| crystal | case | method | remark | result |
|---|---|---|---|---|
| F-terminated amorphous Al2O3 (7.2 F nm⁻²) | surface O atom (bonded to 2 Al, and to Si of the adsorbate; 1.9 Å below the adsorbate-free surface's top heavy atom) beside reacted SiHCl3 (split into Cl2HSi (on O) and Cl (on Al)), surface concentration Γ = 0.90 nm⁻² | r2SCAN ΔSCF on r2SCAN+rVV10 geometries | its lab check passed, but had no case like this; one small patch, and a learned potential made the glass; the surface is metastable, as it has a lower form; other products may be lower | core-level O 1s binding energy (from the vacuum level of the adsorbate-free surface, calibrated to one measured line) 538.69 eV; core-level O 1s binding-energy shift (relative to the substrate's own line) 0.97 eV; initial-state part of the O 1s shift (relative to the substrate's own line) 0.90 eV; final-state (screening) part of the O 1s shift (relative to the substrate's own line) 0.07 eV |
| amorphous SiO2 layer between (001)-oriented TaN electrodes with an additional 4.0 oxygen atoms per square nanometre | O atom (bonded to 1 Si at 1.66 Å and 1 Ta at 1.92 Å with an angle of 141°; 2.7 Å from the defect's centre; 2.2 Å into the amorphous SiO2 from the electrode's outer plane) at interstitial N (2.0 Å into the amorphous SiO2 from the electrode's outer plane) in a stack | LAK ΔSCF on r2SCAN geometries | atoms' shifts narrowly missed their lab check; one small model of the interface; atoms move off their sites; the oxide's binding energies are probably too high | core-level O 1s binding energy (from the Fermi level, calibrated to one measured line) 530.66 eV |
| bare TiO2 anatase (101) surface | surface O atom (bonded to 3 Ti, and to Ta of the adsorbate; 0.5 Å below the adsorbate-free surface's top heavy atom) beside the adsorbed product of the step Ta(NMe2)5 → Ta(NMe2)4* + NMe2*, surface concentration Γ = 0.86 nm⁻² | HSE06 ΔSCF on r2SCAN+rVV10 geometries | its lab check passed, but had no case like this; the product may have lower forms | core-level O 1s binding energy (from the vacuum level of the adsorbate-free surface, calibrated to one measured line) 535.97 eV; core-level O 1s binding-energy shift (relative to the substrate's own line) 0.32 eV |
| m-HfO2(001) between two Ti3AlC(001) contacts | O atom (bonded to 2 Hf at 1.97 to 2.04 Å and 1 La at 2.41 Å; bonded to the added La; 2.7 Å into the monoclinic HfO2(001) from the electrode's outer plane) at La on Ti's site (0.5 Å outside the electrode's outer plane) in a stack | LAK ΔSCF on r2SCAN geometries | atoms' shifts narrowly missed their lab check; one small model of the interface; atoms move off their sites; the stack's own moments are left out; the oxide's binding energies are probably too high | core-level O 1s binding energy (from the Fermi level, calibrated to one measured line) 530.71 eV |